First-principles data

Task: estimate the DD-r2SCAN result for the S(C)–V(C) center in diamond (carbon) (net spin moment: 0 μB for charge 0, 1 μB for charge -1) (remark: such values missed their lab check).
Answer: PL band width W(0 K) for electron capture by the 0 state 0.33 eV and 0 K emission peak width (FWHM) for capture of a VBM hole by the -1 charge state 0.33 eV

Q: What does HISS give for Ti substituting for Si close to the interface of SiO2 with the polar 4H-SiC surfaces (1.3 Å into the amorphous SiO2 from interface 2, the C face, (000-1), of 4H-SiC against SiO2, at a site bonded to 1 C + 3 O) (remark: one site in one model; the same calculation in HSE06 missed its lab check)?
A: The E_t − E_v (0/-1), 4H-SiC is 3.62 eV.

Task: estimate the HSE result for Al(B) in h-boron nitride (net spin moment: 1 μB for charge -1, 0 μB for charge -2) (remark: one charge is never the lowest (negative U); such values missed their lab check).
Answer: reorganization energy in charge state -1, from the optimized geometry of charge state -2 1.08 eV, Huang–Rhys factor S for relaxation in charge state -1 from the geometry of charge state -2 24, effective harmonic phonon energy of the q = -1 potential energy curve in the -1/-2 configuration coordinate diagram 41 meV, reorganization energy in charge state -2, from the optimized geometry of charge state -1 1.00 eV, Huang–Rhys factor S for relaxation in charge state -2 from the geometry of charge state -1 20 and effective harmonic phonon energy of the q = -2 potential energy curve in the -1/-2 configuration coordinate diagram 47 meV

Task: estimate the harmonic transition-state theory on RPBE//rev-vdW-DF2 result for SiHCl3* → SiCl3* + H* on Cl-precovered Co/Si-terminated CoSi(100) (8.5 Cl/nm²) (surface cell area 1.17 nm²) (remark: the layer rearranges into a higher form than its reference, and a lower one may exist; any barrier to entering the layer is left out; may be too fast, as any rise to the separated fragments isn't counted).
Answer: log10(reaction probability per collision from the gas) at 300 °C, site blocking by the layer ignored -37.3

Q: What does HSE06 on r2SCAN geometries give for an O atom (bonded to 1 In and 2 Zn; to 1 In and 3 Zn without the defect; 3.16 Å from the defect) at an O vacancy holding one H (charge -1; as H on metal; the missing O was bonded to 3 In and 1 Zn; nearest metals In at 2.0 Å, In at 2.1 Å, Zn at 2.4 Å, Zn at 3.2 Å and Zn at 3.2 Å) in amorphous indium gallium zinc oxide with an atomic ratio of In:Ga:Zn = 2:1:3 (remark: such values missed their lab check; a learned potential made the glass; it may ionize in a larger cell; metals trap two of the electrons, and in HSE06 such forms are almost never as stable as charge +1; includes a lasting rearrangement of the glass)?
A: The ¹⁷O quadrupole coupling constant (C_Q) is 2.04 MHz.

Task: estimate the transition-state theory with Eckart tunneling on ωB97M-V//ωB97X-D3(BJ) result for the vapor-phase protonolysis Rh(C5H4Et)(CO)2 + CH3CH2OH → Rh(CH3CH2O)(CO)2 + C5H5Et (EtCpH: 1-ethylcyclopentadiene) (remark: this method missed its lab check on rates).
Answer: common logarithm of the high-pressure limiting rate coefficient in cm³ molecule⁻¹ s⁻¹ at 100 °C -30.4, common logarithm of the high-pressure limiting rate coefficient in cm³ molecule⁻¹ s⁻¹ at 200 °C -26.9, common logarithm of the high-pressure limiting rate coefficient in cm³ molecule⁻¹ s⁻¹ at 300 °C -24.9 and common logarithm of the high-pressure limiting rate coefficient in cm³ molecule⁻¹ s⁻¹ at 400 °C -23.5

Q: What does transition-state theory on r2SCAN+rVV10 give for one Ne atom in Si40O40N18C10H14 model of amorphous SiOCN with 11 at.% hydrogen (at one cell's bottleneck, in a ring of 8 Si, 2 C, 1 N and 5 O atoms, centred 2.07 Å from the nearest atom of the undisturbed glass, closest contact Ne to H 2.28 Å) (remark: not checked against measurements; the glass is a bond-switching model; uncertain by an order of magnitude or more; a real film may be far more permeable)?
A: The base-10 logarithm of the gas permeability of that cell in mol/(m·s·Pa) at 25 °C in the dilute limit is -19.8, the base-10 logarithm of the gas permeability of that cell in mol/(m·s·Pa) at 200 °C in the dilute limit is -17.5 and the base-10 logarithm of the gas permeability of that cell in mol/(m·s·Pa) at 400 °C in the dilute limit is -16.3.

Task: estimate the RPBE//r2SCAN+rVV10 result for the reaction O(g) → O(surface) on clean Ta(110) surface after uptake of 1.1 O atoms/nm² (0.92 nm² surface cell) (remark: r2SCAN+rVV10 missed its lab check).
Answer: integral reaction energy at this coverage, averaged from zero coverage -7.46 eV

Task: estimate the BEEF-vdW on rev-vdW-DF2 geometries result for an ordered monolayer of the alcohol C10H5F17O (R-OH → RO* + ½ H2, R = 1H,1H,2H,2H-perfluorodecyl) on Pt(111) (clean surface) (remark: this kind of calculation missed its lab check).
Answer: SAM packing density with the lowest energy per adsorbate (2.5 vs 3 vs 3.75) 2.50 molecules/nm²

Task: estimate the TASK on r2SCAN geometries result for Fd-3m diamond doped to a level of 2.8×10²¹/cm³ by replacing 1.56% of its C with In (non-SOC calculation, ordered array of neutral impurities, host at its undoped r2SCAN lattice constants) (remark: not checked against measurements; its carriers are neither clearly free nor bound).
Answer: spin-down (minority) shift on doping of the lowest branch of the split conduction band edge 0.034 eV, weight of the conduction band minimum (CBM) state in its lowest split level, minority spin 51 %, ΔE_CBM (doped − undoped, 2nd-lowest sublevel, minority spin) 0.124 eV and minority-spin spectral weight of the second-lowest level of the split conduction band edge 37 %

Q: What does ωB97M-V/C-PCM//B3LYP-D4 give for the aqueous cleavage of the Si-N bond of Si(NHSiH3)F2-NHSiH3 (a cluster model of silicon nitride) by H2PO4⁻ (3 further explicit waters, etchant at 1 mol/L, associative path) (remark: this method missed its lab check)?
A: The free energy of the pre-reaction complex with respect to the isolated reactants at 25 °C is 12.1 kJ/mol, the ΔG‡(TS1) vs. separated reactants (Si–O formation, 25 °C) is 33.2 kJ/mol, the relative free energy ΔG of the adduct IM1 at 25 °C (separated reactants taken as zero) is -5.4 kJ/mol, the ΔG(TS2, 2 H transfers) vs. separated reactants at 25 °C is 29.0 kJ/mol, the ΔG of the second intermediate vs. separated reactants (adduct, 25 °C) is -2.1 kJ/mol and the Gibbs free energy change from the isolated reactants to transition state 3 (silicon–nitrogen bond scission) at 25 °C is 4.8 kJ/mol.

Q: What does optB88-vdW on rev-vdW-DF2 geometries give for an ordered monolayer of the carboxylic acid C9H18O2 (R-COOH → RCOO* + H*, R = octyl, H* on a surface anion) on pristine (110) surface of rutile TiO2 (remark: not checked against measurements; sensitive to the slab's thickness; a small difference, which magnifies errors; at one density or more, not every molecule is bonded to the surface; at one density or more, protons moved, so the layer isn't quite the equation's product)?
A: The ΔE_rxn per additional molecule for a coverage change from 3.49 to 5.23 nm⁻² (exothermic if negative) is -1.8 eV.

Q: What does r2SCAN+rVV10 with PBEsol's Born charges and ε∞ give for perovskite BaZrO3 with 1 substitutional W_Zr and 1 V_Ba in 8 formula units (lowest-energy ordering found, zero-stress cell, space group R3m, pseudocubic lattice parameters a ≤ b ≤ c, single domain at 0 K under fixed strain) (remark: not checked against measurements)?
A: The relative permittivity ε_r in the c direction from the D–E chord between ±1 MV/cm is 45.9, the induced polarization at 1 MV/cm in the stiffer direction along the c axis is 3.58 μC cm⁻², the stored energy per unit volume at 1 MV/cm applied along c in the stiffer sense is 1.71 J/cm³, the field-induced polarization at 1 MV/cm along c (softer field polarity) is 4.37 μC cm⁻² and the c-axis energy storage density (ESD) at 1 MV/cm for the softer polarity is 2.32 J/cm³.

Q: What does GGA-PBEsol give for Si diffusion along the Σ19 (116)[1-10] symmetric tilt grain boundary in bcc Mo (remark: the same calculation in r2SCAN missed its lab check; may depend on the cell's width)?
A: The activation energy for diffusion along [33-1] (including any defect formation energy) is 3.83 eV, the activation energy in the easiest direction minus the bulk value is -2.56 eV and the difference between grain-boundary and bulk activation energies plus segregation energy (lowest-barrier direction) is -4.08 eV.

Q: What does rev-vdW-DF2 give for 2-atom Pd cluster on a free-standing MoS2 monolayer with 1/16 of the top-layer S atoms removed (lowest-energy structure found, unreacted with the surface) (remark: the same calculation in r2SCAN+rVV10 missed its lab check; each separated part has a vacancy of its own; the flat form isn't level)?
A: The cluster binding energy per atom vs. separated adatoms on the surface (positive = bound) is -0.89 eV and the ΔE for detaching one adatom to infinite separation on the surface is -1.78 eV.

Q: What does r²SCAN give for diffusion of Ta along the Rh(111)–α-quartz SiO2(0001) coincidence boundary, SiO2 being O-terminated (coincidence-site match of 13:4 surface cells, θ = 13.9°, SiO2 strain -1.5%, -1.5%) (remark: this method missed its lab check; an idealized interface; metastable, as the host can rebuild around the defect)?
A: The segregation energy from the Rh lattice interior, most stable bulk site as reference (negative = stable segregation) is -2.38 eV.

Q: What does HSE06 ΔSCF on r2SCAN geometries give for the F(N)–In(Ga) center in α-gallium mononitride (charge 0, atom: In with 3 N at 2.17 to 2.19 Å, 1 F at 2.74 Å and 1 Ga at 2.80 Å, part of the defect) (remark: such values missed their lab check, which had only other elements)?
A: The In 3d BE shift referenced to the indium-on-gallium defect with charge 0 is -0.51 eV.

Task: estimate the HSE result for the Hf(Al)–V(O) center in α-aluminum(III) oxide [R-3c, #167] (charge 0, spin 1/2, about C1 symmetry, nucleus: Al with 5 O at 1.88 to 2.02 Å, 2.91 Å from the atom with the most spin).
Answer: quadrupole coupling constant C_Q(²⁷Al) -6.23 MHz, EFG asymmetry parameter η 0.42, spin density integrated over the atom's Voronoi cell 0.103 electrons, atomic s spin population ρ_s (PAW sphere) 0.019 electrons, net p-electron spin within the atom's projector augmented-wave sphere 0.019 electrons and d-orbital spin population in the atom's PAW sphere 0.005 electrons

Q: What does r2SCAN+rVV10//rev-vdW-DF2 give for the surface reaction CF2O_ads → CF2_ads + O_ads on single-crystal Rh(100) (remark: not checked against measurements)?
A: The ΔE of reaction with adsorbates at infinite separation is -0.10 eV.

Task: estimate the r2SCAN+rVV10 result for the reaction O-H* + Ti(NMe2)4 → O-Ti(NMe2)3* + HNMe2 (first ligand exchange) on hydroxylated bixbyite In2O3(111) with 3.4 bridging OH/nm² (1.78 nm² surface cell) (remark: other bonds change too).
Answer: Bader partial charge of the reacting hydrogen atom at the transition state 0.57 e, Bader partial charge of the reacting titanium atom at the transition state 2.13 e and Bader partial charge of the reacting nitrogen atom at the transition state -1.21 e

Task: estimate the r2SCAN+rVV10 result for the ligand transfer F* + SiCl4 → Cl* + SiFCl3, which hands Cl to a top Zn atom (originally bonded to 5 F) on ZnF2(110) (1.65 nm² cell) (remark: this method missed its lab check on barriers; a more strongly bound state lies off this path).
Answer: overall barrier including desorption (largest rise from any state to a later one) 0.66 eV

Q: What does r²SCAN give for an O atom (bonded to 1 Ga and 3 Zn at 1.85 to 2.08 Å) in amorphous indium gallium zinc oxide with an atomic ratio of In:Ga:Zn = 1:3:6 (no defects, quench #5) (remark: such values missed their lab check; a learned potential made the glass)?
A: The ¹⁷O quadrupole coupling constant (C_Q) is -3.45 MHz and the EFG asymmetry parameter η is 0.35.

Task: estimate the DD-PBE0 on HSE06 geometries result for the Be(Si)–Sc(Si) center in 4H-carborundum (4H polytype, charge -2, spin 1/2, on the hexagonal site of Si and the quasi-cubic site of Si, about Cs symmetry, nucleus: Sc with 5 C at 2.10 to 2.79 Å, part of the defect, 2.11 Å from the atom with the most spin) (remark: not checked against measurements).
Answer: C_Q(⁴⁵Sc) 11.5 MHz

Q: What does r²SCAN give for substitutional Si on an Al site at the metastable Al-terminated θ-CuAl2(001)/Ta-terminated WC-type TaN(0001) coincidence interface (solute coverage 1 atom per 1.08 nm², 3:15 coincidence cell, 15° rotation, TaN strained 0.1% and -3.7%) (remark: not checked against measurements; an idealized interface, with no sites tried inside the TaN; the clean interface may be only metastable; the fracture surfaces are metastable; the host has moments that may be an artifact; the conductor would break within itself first)?
A: The fracture-surface segregation energy of a substitutional solute relative to bulk CuAl2, solute on the CuAl2 side (negative if bound) is -0.82 eV.